{"formula": "Cs3PrSb2O6", "sg": "P-3m1", "xc": "r²SCAN", "remark": "4f levels left out", "calculated bandgap [eV]": 3.30}